CH3CH(CH3)NCCHNC(CH)CH3(ads) → CH3CH(CH3)NCCHNC(C)CH3(ads) + H(ads) on CoAl(110) with mixed Al/Co termination by r²SCAN+rVV10//rev-vdW-DF2 (remark: not checked against measurements; the program warned about an electronic state; the slab's lower magnetic state isn't used) => reaction energy at infinite separation of the adsorbed species -0.08 eV
dissociation of adsorbed CH3CH(CH3)O into adsorbed CH3C(CH3)O and H on Ru(0001) by r²SCAN+rVV10//rev-vdW-DF2 (remark: not checked against measurements) => reaction energy at infinite separation of the adsorbed species 0.09 eV
Al(N(CH3)2)Cl(ad) dissociation to Al(N(CH3)2)(ad) + Cl(ad) over Al3Sc(111) (Al/Sc termination) by optB88-vdW//rev-vdW-DF2 (remark: this method puts whole depositions too far uphill) => reaction energy at infinite separation of the adsorbed species 0.32 eV
the reaction W(CH3NCH2)(N(CH3)2)* → W(N(CH3)2)* + CH3NCH2* on Si-terminated tetragonal WSi2(112) by RPBE//rev-vdW-DF2 (remark: this method puts whole depositions too far uphill; the surface itself rearranges) => reaction energy at infinite separation of the adsorbed species 0.20 eV
otherwise Cl-covered Si(001)-2×1 with rebonded SB steps, reaction CH3* + H* → CH4(g) (recombinative desorption) at two neighbouring rebonded atoms at a step's foot (Ge-CH3 and Ge-H), 4.73 nm² cell by RPBE//r²SCAN+rVV10 (remark: not checked against measurements; a state with two lone dangling bonds may have a lower, spin-polarized form) => energy change of reaction, final state = separated products 0.90 eV, reaction energy with products still adsorbed 0.87 eV, desorption energy of the volatile product 0.03 eV
reaction cyclo[CH2CHCHCHCHCH]* → C6H6* + H* on Si-terminated C54-TiSi2(111) by optB88-vdW//rev-vdW-DF2 (remark: not checked against measurements) => reaction energy at infinite separation of the adsorbed species -0.62 eV
bare amorphous InGaZnO4, reaction Hf(NMe2)3* → Hf(NMe2)2* + NMe2* (further dissociation; following Hf(NMe2)4 → Hf(NMe2)3* + NMe2*; the grafted Hf is bonded to two O of the surface), 1.16 nm² cell by HSE06-D3(BJ)//r²SCAN+rVV10 (remark: not checked against measurements; one patch of a glass that a learned potential made; the initial surface has a lower form) => reaction energy for forming the product at the most favorable site found -1.23 eV
elementary step CH3NH2* → CH3* + NH2* over silicon-terminated ZrSi2(021) indexed with c < a < b by rev-vdW-DF2 (remark: not checked against measurements) => reaction energy at infinite separation of the adsorbed species -1.80 eV
amorphous SiO2 with 4.1 OH per nm², reaction OH* + benzotriazole → C6H4N3* + H2O, 1.45 nm² cell by rev-vdW-DF2//r²SCAN+rVV10 (remark: not checked against measurements; one patch of a glass that a learned potential made; the slab has a lower form) => reaction energy from the separated reactants to the adsorbed products -0.42 eV, reaction energy between isolated reactants and isolated products 0.13 eV, ΔE_des (gaseous product) 0.55 eV
*CHCHCHCHCHCO + *O → *CCHCHCHCHCO + *OH on Rh(111) by optB88-vdW//rev-vdW-DF2 (remark: not checked against measurements) => reaction energy at infinite separation of the adsorbed species 0.08 eV
native cobalt oxide, modelled as wurtzite CoO(0001) with 5.7 bridging OH/nm², reaction [C4H9S]* + MoCl5 → Cl* + [C4H9S]MoCl4 at a full inhibitor layer of butanethiol (bound by BuSH + OH* → C4H9S* + H2O; 5.7 per nm²), 1.40 nm² cell by rev-vdW-DF2//r²SCAN+rVV10 (remark: not checked against measurements; other bonds change too; the separated products may be too high; this method nearly closes the oxide's gap) => reaction energy between isolated reactants and isolated products -0.17 eV
reaction Ta((CH3)3CN)(N(CH3)2)2* → Ta(N(CH3)2)2* + (CH3)3CN* on Si-terminated TaSi2(10-12) by optB88-vdW//rev-vdW-DF2 (remark: this method puts whole depositions too far uphill) => reaction energy at infinite separation of the adsorbed species -0.15 eV
Si36N22C28H54 model of a-SiCN:H at 39 at% H, reaction Si-N + HF → Si-F + H-N of one molecule with one Si-N bond, at one 1.72 Å bond picked as typical, with the attacked Si bonded to 3 N and 1 C, and the leaving N to 1 H and 2 Si at angles of 118° and 128° to the bond by rev-vdW-DF2 on r²SCAN+rVV10 geometries (remark: the same calculation in r2SCAN+rVV10 missed its lab check on reaction energies; the glass is a bond-switching model) => reaction energy relative to the gas-phase molecule and the pristine glass (negative = exothermic) -0.32 eV
otherwise clean Si(001)-2×1, with one P atom in the nearest like top site that isn't bonded to the site, reaction GeH3* → GeH2* + H* (decomposition of an adsorbed fragment; the group's H moves to a surface Si atom that is three or more bonds from its site, and its Ge atom bonds to a surface P atom that is two bonds from its site) at the two atoms of one dimer (Si-GeH3 and Si-H), 2.36 nm² cell by RPBE//r²SCAN+rVV10 (remark: not checked against measurements; a bare dimer is flat rather than buckled in some state) => reaction energy -0.03 eV, reaction energy for forming the product at the most favorable site found -0.84 eV
AlN(0001) slab in which three of every four top aluminum atoms carry NH2 and the fourth carries NH3, reaction N-H* + HfCp(OMe)3 → N-Hf(C5H5)(OMe)2* + MeOH (HfCp(OMe)3 = (cyclopentadienyl)trimethoxohafnium), 1.00 nm² cell by ωB97M-V//r²SCAN+rVV10 (remark: not checked against measurements; the polar slab has an unscreened field) => reaction energy from the separated reactants to the adsorbed products -0.46 eV, reaction energy between isolated reactants and isolated products -0.42 eV, ΔE_des (gaseous product) 0.04 eV
amorphous Si3N4 substrate covered with NH2 at 4.3 per nm² and NH at 4.3 per nm², etch step (*N)3Si(NH2) + H2O(g) → (*N)2Si(NH2)(OH) + *NH (H2O breaking the Si-N back bond), at the Si that starts bonded to N at 1.73, N at 1.73, N at 1.79 and N at 1.79 Å, whose 1.79 Å bond breaks, 1.16 nm² cell by r²SCAN+rVV10 (remark: not checked against measurements; its edge-sharing tetrahedra may be unusually reactive; one patch of a glass that a learned potential made; one site of one small amorphous model; the surface is metastable, as it has a lower form) => reaction energy from separated reactants to product -1.55 eV
splitting of MoN(CO)2* into co-products MoN(CO)* and CO* on the (110) face of molybdenum by rev-vdW-DF2 (remark: this method puts whole depositions too far uphill) => reaction energy at infinite separation of the adsorbed species 0.28 eV
reaction Ti(HN(CH3)2)(N(CH3)2)(NH2)* → Ti(N(CH3)2)(NH2)* + HN(CH3)2* on N/Ti-terminated TiN(100) by optB88-vdW//rev-vdW-DF2 (remark: this method puts whole depositions too far uphill) => reaction energy at infinite separation of the adsorbed species -0.04 eV
*Ir(CH2CHCH2)(CO)3 + *H → *Ir(CO)3 + *CH3CHCH2 on Ir(111) by RPBE//rev-vdW-DF2 (remark: this method puts whole depositions too far uphill; a bond is so stretched that an adsorbate may be little more than its pieces; a ligand is bound by another atom than usual) => reaction energy at infinite separation of the adsorbed species -0.51 eV
the reaction SiH2Cl2* → SiH2Cl* + Cl* on Ni-terminated δ-Ni2Si(100) (axes b < a < c) by optB88-vdW//rev-vdW-DF2 (remark: not checked against measurements) => reaction energy at infinite separation of the adsorbed species -0.45 eV
otherwise H-terminated 4H-SiC(000-1) with bilayer steps, reaction F* + H* → HF(g) (recombinative desorption) at an atom of a step's edge and a top atom bonded to it (Si-F and C-H), 2.62 nm² cell by RPBE//r²SCAN+rVV10 (remark: not checked against measurements) => energy change of reaction, final state = separated products 3.74 eV, reaction energy with products still adsorbed 3.61 eV, desorption energy of the volatile product 0.14 eV
CH3CHC(ads) → CH2CHC(ads) + H(ads) on Al-terminated Al3Ta(110) by RPBE//rev-vdW-DF2 (remark: not checked against measurements) => reaction energy at infinite separation of the adsorbed species 0.81 eV
the reaction NH2* + O* → NH* + OH* on Ru/Si-terminated CsCl-type RuSi(110) by RPBE//rev-vdW-DF2 (remark: not checked against measurements) => reaction energy at infinite separation of the adsorbed species -0.09 eV
MoO2(NH2)Cl2_ads → MoO2Cl2_ads + NH2_ads on Mo2N(001) (β phase, Mo/N surface termination) by optB88-vdW//rev-vdW-DF2 (remark: this method puts whole depositions too far uphill) => reaction energy at infinite separation of the adsorbed species -0.70 eV
Si(100)-(2×1):Cl with one Cl on each dimer atom, etch step (*Ge)SiCl3 → *GeCl + SiCl2(g) (SiCl2 leaving; once the site has reacted with 2 Cl2; Ge in place of two of the site's Si neighbours), 1.18 nm² cell by ωB97M-V//r²SCAN+rVV10 (remark: r2SCAN+rVV10 missed its lab check on desorption; includes the strain of a crowded layer) => reaction energy with the separated products as the final state 1.24 eV, energy to desorb the gaseous product 0.15 eV
the reaction Ta(CH3O)2* + H* → Ta(CH3O)* + CH3OH* on N-terminated ε-TaN(10-11) by optB88-vdW//rev-vdW-DF2 (remark: this method puts whole depositions too far uphill) => reaction energy at infinite separation of the adsorbed species 1.80 eV
TiCpCl3 dechlorination (TiCpCl3* + AlH2* → TiCpCl2* + AlH2Cl*) on the Al termination of γ-TiAl(110) by optB88-vdW//rev-vdW-DF2 (remark: this method puts whole depositions too far uphill; a bond is so stretched that an adsorbate may be little more than its pieces) => reaction energy at infinite separation of the adsorbed species -1.20 eV
the reaction C2H2* → 2 CH* on Al/Ni-terminated NiAl(110) by r²SCAN+rVV10//rev-vdW-DF2 (remark: not checked against measurements) => reaction energy at infinite separation of the adsorbed species 0.52 eV
CH3OH(ads) → CH3O(ads) + H(ads) on IrAl(110) with mixed Al/Ir termination by r²SCAN+rVV10//rev-vdW-DF2 (remark: not checked against measurements) => reaction energy at infinite separation of the adsorbed species -0.80 eV
CH2NCCH(ads) → CH2NCC(ads) + H(ads) on NiSi(111) with mixed Ni/Si termination by optB88-vdW//rev-vdW-DF2 (remark: not checked against measurements) => reaction energy at infinite separation of the adsorbed species 0.39 eV
bare W(110), reaction RuO4 → RuO3* + O*, 1.13 nm² cell by r²SCAN+rVV10 (remark: not checked against measurements; other bonds change too) => reaction energy from the separated reactants to the adsorbed products -10.44 eV
dissociation of adsorbed CHCHCHCHC into adsorbed CCHCHCHC and H on Co(0001) by RPBE//rev-vdW-DF2 (remark: not checked against measurements) => reaction energy at infinite separation of the adsorbed species -0.60 eV